Calculated properties

Within transition-state theory on optB88-vdW//r²SCAN+rVV10, the reaction [C4H10O3P]H* + Hf(MeCp)2Me(OMe) → [C4H10O3P]Hf(MeCp)2(OMe)* + CH4 (Hf(MeCp)2Me(OMe) = methoxo(methyl)bis(methylcyclopentadienyl)hafnium) at a full inhibitor layer of butylphosphonic acid (bound by BuPO3H2 → PC4H10O3* + ½ H2; 5.7 per nm²), less one molecule per cell, on clean (0001) surface of ruthenium (1.57 nm² cell, gas at 10 Pa) (remark: not checked against measurements; from a constrained structure, not a true saddle; the reference layer relaxed to a lower form; with estimated vibrations) is found to have a log10 of the rate constant from the adsorbed state in s⁻¹ at 250 °C of -25.5.

Within ωB97X-D3(BJ), the gas-phase abstraction Mo(PhEt)2 + H → Mo(cyclo[C(CHCH3)CHCHCHCHCH])(PhEt) + H2 (PhEt: ethylbenzene) is found to have a q_Mo (Hirshfeld, product 1) of 0.27 e, an internuclear distance R(H–H) of the bond created in the second product of 0.76 Å and a Mayer bond index for the second product's new H-H bond of 1.00.

Within scalar-relativistic r²SCAN, the N–Tl pair (neutral atoms, isolated) (lowest electronic state found, spin-unrestricted) is found to have a ⟨S²⟩ at 0.5 Å of 0.00, a ⟨S²⟩ at 0.6 Å of 0.00, a ⟨S²⟩ at 0.7 Å of 0.00, a ⟨S²⟩ at 0.8 Å of 0.00, a ⟨S²⟩ at 0.9 Å of 0.00 and a ⟨S²⟩ at 1 Å of 0.00.

Within r2SCAN, polar orthorhombic ZrO₂ (space group 29) with a cation-site Ti fraction of 18.8% (stress-free, one quasi-random Zr26Ti6O64 cell, uniform polarization reversal with the polar and spacer layers swapping roles) (remark: not checked against measurements; another path to the same state is lower) is found to have an activation barrier for ferroelectric switching of 20.1 meV per formula unit.